[r2SCAN+rVV10] P4_2/mnm SnO2(110) with a P-6m2 NbN(10-10) overlayer: shortest distance across = 2.07 Å, interface dipole = -0.98 eV
[r2SCAN+rVV10] R-3m GaGeTe(0001) with a Fm-3m Pd(111) overlayer: shortest distance across = 2.54 Å, interface dipole = 0.96 eV